{"compound": "gaseous YCl3(PH3)", "system": "name: trichloro(phosphine)yttrium", "method": "binary-encounter-Bethe (BEB) theory on G0W0 levels//ωB97X-D3(BJ)", "remark": "not checked against measurements", "peak total electron-impact ionization cross section [Å²]": 19.7, "electron energy at the peak of the ionization cross section [eV]": 66}
{"compound": "bare GaN(10-10)", "system": "surface Ga atom (bonded to 3 N, and to Br of the adsorbate; 0.2 Å below the adsorbate-free surface's top heavy atom) beside intact adsorbed HBr, coverage 1.01 per nm²", "method": "PBEsol ΔSCF on r2SCAN+rVV10 geometries", "remark": "its lab check passed, but had no case like this; its calibration, in a metal, may not carry over; at best metastable, as a reacted form is lower", "core-level Ga 2p3/2 binding energy (from the vacuum level of the adsorbate-free surface, calibrated to one measured line) [eV]": 1122.03}
{"compound": "adsorbed niobium cluster of 6 atoms on clean MgO(100)", "system": "lowest-lying isomer found, unreacted with the support", "method": "r2SCAN+rVV10", "remark": "this method missed its lab check", "binding energy per atom against isolated adatoms (positive if bound) [eV]": 2.73, "energy to detach one atom as an isolated adatom [eV]": 3.76, "energy per atom relative to the bulk metal [eV]": 2.37, "binding energy per atom against free atoms (positive if bound) [eV]": 4.39, "energy to split into adsorbed clusters of 4 and 2 atoms [eV]": 3.52, "energy to split into adsorbed clusters of 3 and 3 atoms [eV]": 5.36}
{"compound": "Cu", "space_group": "Fm-3m, no. 225", "system": "randomly distributed Zr_Cu substitutional defects, concentration of 12.0 per 100 host sites", "method": "r2SCAN on PBEsol geometries", "density of states at the Fermi level [states/(eV atom)]": 0.42}
{"compound": "added helium atom in amorphous Ta36Si14N50", "system": "average over simulation cells, zero-point energy not included", "method": "RPBE on rescaled r2SCAN geometries", "remark": "not checked against measurements; a cell of the glass isn't fully settled; the settled glass's own saddles weren't calculated, which makes the barrier unsure; for H in metallic glasses such barriers are mostly above the measured ones; a learned potential made the glass", "activation energy of permeation (per atom, from He gas) [eV]": 3.40}
{"compound": "O vacancy near the amorphous Hf0.5Zr0.5O2/amorphous SiO2 interface", "system": "0.3 Å into the amorphous Hf0.5Zr0.5O2 from interface 1, total charge +2, reaction: H in the O vacancy + H on a nearby anion → the vacancy + H2", "method": "HISS", "remark": "one path at one site in one model; may include a change elsewhere in the stack; not checked against measurements", "forward barrier [eV]": 2.20, "reverse barrier [eV]": 1.73, "reaction energy (final less initial state) [eV]": 0.46}
{"compound": "amorphous oxide with a metal composition of In:Ga:Zn = 1:3:2", "system": "Zn atom (bonded to 4 O; 3.34 Å from the defect) at an O vacancy (charge 0; the missing O was bonded to 2 In and 1 Ga; nearest metals In at 1.3 Å, In at 1.8 Å, Ga at 2.9 Å, Zn at 3.3 Å and Zn at 3.5 Å)", "method": "r2SCAN meta-GGA", "remark": "such values missed their lab check; a learned potential made the glass", "quadrupole coupling C_Q of ⁶⁷Zn [MHz]": 30.4, "field-gradient asymmetry η": 0.55}
{"compound": "polar orthorhombic HfO2 (space group Pca2_1) with compensating V_O on 3.12% of O sites and Y on 12.5% of cation sites, the dopants filling adjacent cation planes normal to the b axis in turn", "system": "stress-free Hf28Y4O62 supercell, uniform polarization switching with interchange of the polar and nonpolar layers", "method": "DFT (PBEsol)", "remark": "not checked against measurements", "switching barrier [meV per formula unit]": 53.3, "energy of the reversed state relative to the start, with the dopants left in place [meV per formula unit]": 34.7, "spontaneous polarization (half the charge switched along c) [μC/cm²]": 41.9}
{"compound": "SiCl4 adsorbed on a Co/Si-terminated CoSi(100) slab already carrying 0.6 iPr-dad per nm²", "system": "1.56 nm² cell, iPr-dad: 1,4-diisopropyl-1,4-diazabutadiene", "method": "rev-vdW-DF2", "shortest bond from adsorbate Cl to surface Co [Å]": 2.40, "longest Cl-Si bond length within the adsorbate [Å]": 2.07}
{"compound": "α-cristobalite SiO2(101) with 4.9 single silanols per nm²", "system": "band of the O-H stretch of hydrogen-bonded OH bonded to Si (one mode per cell) at the reacting site before the step O-HfCl(OH)2* + H2O → O-Hf(OH)3* + HCl (earlier: HfCl4 binds at O-H and loses Cl as HCl, then H2O replaces the grafted group's Cl with OH, releasing HCl (twice)), 1.6 nm² cell", "method": "r2SCAN+rVV10", "mean length of the stretching bonds [Å]": 0.980, "Cartesian force constant between the bond's two atoms (along the bond) [eV/Å²]": 40.6, "hydrogen-bond length from H to O [Å]": 1.80}
{"compound": "gaseous MoCpMe(CO)3", "system": "name: tricarbonyl(cyclopentadienyl)(methyl)molybdenum", "method": "ωB97M-V//ωB97X-D3(BJ)", "Mo 4d share of the extra electron's orbital in the rearranged anion [%]": 64, "C 2p share of the extra electron's orbital in the rearranged anion [%]": 20, "O 2p share of the extra electron's orbital in the rearranged anion [%]": 10}
{"compound": "gas-phase dissociative ionization e⁻ + HfBr(NMe2)3 → HfBr(NMe2)2 + NMe2⁺ (rearranged) + 2 e⁻", "method": "PBE0-D3(BJ)//ωB97X-D3(BJ)", "remark": "not checked against measurements", "thermochemical threshold energy at 0 K [eV]": 9.96}
{"compound": "fluorite CaF2", "system": "gallium-on-calcium substitution", "method": "r2SCAN with HSE06 band edges", "remark": "this method missed its lab check", "highest stable charge [e]": 1}
{"compound": "surface reaction SiH2I2_ad → SiHI2_ad + H_ad on Si-terminated NbSi2(10-12) in the presence of 16.3 coadsorbed F per nm²", "system": "1.53 nm² of surface per periodic cell", "method": "harmonic transition-state theory on r2SCAN+rVV10//rev-vdW-DF2", "remark": "the same calculation in rev-vdW-DF2 missed its lab check on clean surfaces' barriers; the layer has a lower arrangement that the search missed; the surface itself rearranges; the layer rearranges into a higher form than its reference, and a lower one may exist; may include a further rebuilding of the surface; only an estimate, as no saddle converged", "log10 of the reaction probability per collision from the gas (300 °C, if the layer doesn't block it)": -19.9}
{"compound": "a-InGaO (In:Ga = 1:5)", "system": "Ga atom (neighbours O at 1.87, 1.93, 1.97 and 2.02 Å; H at 1.67 Å; nearest metal Ga at 2.82 Å; 1.67 Å from the defect) at an O vacancy with two H 3.9 and 4.1 Å away (charge 0; as two H on metals; the missing O was bonded to 3 Ga; the metals nearest to the vacant site are Ga at 2.1 Å, Ga at 2.1 Å, Ga at 2.8 Å, Ga at 2.9 Å and Ga at 2.9 Å)", "method": "LAK on r2SCAN geometries", "remark": "such values missed their lab check; a learned potential made the glass; includes a lasting rearrangement of the glass", "quadrupole coupling C_Q of ⁷¹Ga [MHz]": 17.7, "field-gradient asymmetry η": 0.54}
{"compound": "Al2O3(1-102) (α phase, hydroxylated, terminal OH: 4.1 nm⁻², bridging OH: 4.1 nm⁻²)", "system": "surface O atom (bonded to 3 Al, and to Hf of the adsorbate; 1.3 Å below the adsorbate-free surface's top heavy atom) beside intact adsorbed HfCl4, 0.82 nm⁻² coverage", "method": "r2SCAN+rVV10", "remark": "a bond of the surface opens", "shortest bond length O-Al [Å]": 1.85, "longest bond length O-Al [Å]": 2.08, "bond length O-Hf (to the adsorbate) [Å]": 2.21}